Computed values

Task: estimate the r²SCAN+rVV10 result for Ag(110) (Fm-3m) grown on Te2SO7(110) (Pmn21), coincidence cell 3.
Answer: shortest distance across 2.28 Å and interface dipole -1.05 eV

Q: What does r²SCAN+rVV10 give for PtGe2(010) (Pnnm) grown on MgO(100) (Fm-3m)?
A: The shortest distance across is 2.20 Å and the interface dipole is 2.44 eV.